Simulation summary

Calculations on Cs3LaBi2Se6 (cesium lanthanum bismuth selenide) (space group C2/m, #12) with HSE06 yield a calculated band gap Eg of 2.59 eV. Calculations on GeV2S5 (space group P21/m, #11) with r²SCAN+rVV10 yield a cell volume per atom of 19.3 Å³ per atom. With HSE06+D3, we obtain for Ag3CuTeSe (space group I213, #199) a cell volume per atom of 20.4 Å³ per atom. Calculations on Sc2Pd3PtGa2 (space group Pmc21) with r²SCAN yield a mass per unit volume of 9.08 g/cc, an energy above the lowest-energy combination of other phases of 25 meV/atom, an E_coh of 4.90 eV/atom and an electronic density of states at the Fermi level N(EF) of 0.63 per eV per atom.